## Nb2SSeTe2 (P3m1)
DFT (LDA) results
density of states within about 0.4 eV of the Fermi energy: 0.781 states/eV per atom

## CaLa3Ni2Si2 (P1), on the lattice of CaLa3Pt2Si2
DFT (PBEsol) results
density of states within about 0.4 eV of the Fermi energy: 0.885 states/eV per atom

## pyrochlore Lu2V2O7, P = 2 GPa
DFT (r2SCAN) results
remark: doubtful: the average over energy may be far from the value at the Fermi level itself, and can even change the other way
density of states within about 0.4 eV of the Fermi energy: 0.226 states/eV per atom

## iron mononitride (I4/mmm)
rMS-RPBEl results
density of states within about 0.4 eV of the Fermi energy: 0.888 states/eV per atom
maximum local spin moment: 2.193 μB